First-principles data

A neutral Y vacancy in Y2Ir4RhB4 in Fmmm (33-atom cell) was studied in DFT (PBEsol), where its density of states within about 0.4 eV of the Fermi level equals 0.192 states/eV per atom.

ordered Ga₁.₅Al₀.₅NSb in P1, triclinic was studied in HISS, where its density of states within about 0.4 eV of the Fermi level equals 0.115 states/eV per atom.

Within DFT (PBEsol), a Pd_{Ni} center (site 2 of 2) in Ni₂CuAl₄ in C2/m, monoclinic (doped with 25% palladium) is found to have a density of states within about 0.4 eV of the Fermi level of 0.314 states/eV per atom.

Within optPBE-vdW, an Ir_{Ga} center in FeCo₂Ga in Fm-3m, cubic (1-in-8 replacement) is found to have a density of states within about 0.4 eV of the Fermi level of 0.642 states/eV per atom, a spin polarisation near the Fermi level of -30.77 %, a net spin moment of the cell of 42.57 μB and a largest spin moment on one atom of 2.737 μB.

A neutral H interstitial in Ca2SnBiO6 in R3 (30-atom cell) was studied in DFT (LDA), where its density of states within about 0.4 eV of the Fermi level equals 0.093 states/eV per atom.

An Au_{Cu} center in Y₃Cu in P4/mmm, tetragonal (doped with 25% gold) was studied in hybrid DFT (HSE06), where its density of states within about 0.4 eV of the Fermi level equals 1.051 states/eV per atom.

Within TM, a Pb_{Al} center in GaAlNP in P-4m2, tetragonal (1-in-8 replacement) is found to have a density of states within about 0.4 eV of the Fermi level of 0.070 states/eV per atom.

Fe₃Co₄Al in P4/mmm, tetragonal was studied in DFT (r2SCAN), where its density of states within about 0.4 eV of the Fermi level equals 0.222 states/eV per atom, its spin polarisation near the Fermi level equals 30.81 % and its largest spin moment on one atom equals 3.085 μB.

A neutral Y vacancy (next to 12 Ni and 4 Y) in Y3HfNi8 in R3m (36-atom cell) was studied in hybrid DFT (HSE06), where its density of states within about 0.4 eV of the Fermi level equals 0.478 states/eV per atom.

A (110) slab of Sr₂Ni₃ in Cmce, orthorhombic (t_film = 6.7 Å) was studied in rev-vdW-DF2, where its density of states within about 0.4 eV of the Fermi level equals 1.185 states/eV per atom.

Within SCAN+rVV10, Ca substituting for Sc (8-fold site) in Sc5Si3 in P63/mcm (1 in 30) is found to have a density of states within about 0.4 eV of the Fermi level of 0.589 states/eV per atom.

Within rev-vdW-DF2, a Pdᵢ (q = 0) center in SrPd₂Bi₂ in P-1, triclinic (30-site supercell) is found to have a density of states within about 0.4 eV of the Fermi level of 0.464 states/eV per atom.

A Ti_{Mo} center in ordered W₀.₇₅Mo₀.₂₅Si₂ in P4/mmm, tetragonal (1-in-4 replacement) was studied in DFT (r2SCAN), where its density of states within about 0.4 eV of the Fermi level equals 0.161 states/eV per atom.

Within r2SCAN+SOC, ordered Ge₂.₅Si₄.₅C in Pmm2, orthorhombic is found to have a density of states within about 0.4 eV of the Fermi level of 0.032 states/eV per atom.

A V_{Ti} (q = 0) center (site 4 of 4) in Ti₃Se₅ in P-1, triclinic (32-site supercell) was studied in DFT (LDA), where its density of states within about 0.4 eV of the Fermi level equals 0.553 states/eV per atom.

A Hᵢ (q = 0) center in MgSc₂InN in P4/mmm, tetragonal (30-site supercell) was studied in DFT (PBEsol), where its density of states within about 0.4 eV of the Fermi level equals 0.261 states/eV per atom.

A Si_{Pd} (q = 0) center (11-fold site) in BaPd₆Si₄ in P-6m2, hexagonal (33-site supercell) was studied in optB88-vdW, where its density of states within about 0.4 eV of the Fermi level equals 0.416 states/eV per atom.

Au₃Ag₂Sn₃ in P6₃/mcm, hexagonal was studied in WC, where its density of states within about 0.4 eV of the Fermi level equals 0.325 states/eV per atom.

A Nᵢ (q = 0) center in CuIn₄ in C2/m, monoclinic (30-site supercell) was studied in DFT (PBEsol), where its density of states within about 0.4 eV of the Fermi level equals 0.393 states/eV per atom.

A V_{Ba} (q = 0) center in BaPdGa in P6₃/mmc, hexagonal (24-site supercell) was studied in DFT (PBEsol), where its density of states within about 0.4 eV of the Fermi level equals 0.702 states/eV per atom.

Within DFT (r2SCAN), Rh substituting for Ir in LaCuIrGe2 in I-4m2 (1 in 5) is found to have a density of states within about 0.4 eV of the Fermi level of 0.610 states/eV per atom.

Within DFT (r2SCAN), a V_{Ta} (q = 0) center (site 2 of 2) in ordered TaW₀.₅Mo₀.₅N₂ in P2/m, monoclinic (32-site supercell) is found to have a density of states within about 0.4 eV of the Fermi level of 0.343 states/eV per atom.

A Ga_{Hf} (q = 0) center in HfZnGa₆ in P4/mmm, tetragonal (32-site supercell) was studied in hybrid DFT (HSE06), where its density of states within about 0.4 eV of the Fermi level equals 0.327 states/eV per atom.

Within hybrid DFT (HSE06), Ca6Zn5Sn in Immm is found to have a density of states within about 0.4 eV of the Fermi level of 0.466 states/eV per atom.

A Mg_{In} center (4-fold site) in In₂Ga₂N₃As in R3m, rhombohedral (1-in-8 replacement) was studied in hybrid DFT (HSE06), where its density of states within about 0.4 eV of the Fermi level equals 0.051 states/eV per atom.

A V_{W} (q = 0) center in WSiC₂ in R3m, rhombohedral (28-site supercell) was studied in LAK, where its density of states within about 0.4 eV of the Fermi level equals 0.319 states/eV per atom.

Mg₃Zr in P4/mmm, tetragonal was studied in DFT (r2SCAN), where its density of states within about 0.4 eV of the Fermi level equals 0.579 states/eV per atom.

LaVN2 in P31 was studied in DFT (PBEsol), where its density of states within about 0.4 eV of the Fermi level equals 0.613 states/eV per atom.

A Ni_{Sb} (q = 0) center in Ni₆Sb in P4/mmm, tetragonal (28-site supercell) was studied in DFT (LDA), where its density of states within about 0.4 eV of the Fermi level equals 1.565 states/eV per atom, its spin polarisation near the Fermi level equals -33.33 %, its net spin moment of the cell equals 8.987 μB and its largest spin moment on one atom equals 0.590 μB.

Within hybrid DFT (HSE06), Rh substituting for Pd in Pd3In in Pm-3m (1 in 24) is found to have a density of states within about 0.4 eV of the Fermi level of 0.547 states/eV per atom.

Within EV93, an Agᵢ (q = 0) center in Au₈AgIn₂ in Immm, orthorhombic (33-site supercell) is found to have a density of states within about 0.4 eV of the Fermi level of 0.308 states/eV per atom.

V₂Pd in P4/nmm, tetragonal was studied in hybrid DFT (HSE06), where its density of states within about 0.4 eV of the Fermi level equals 0.621 states/eV per atom.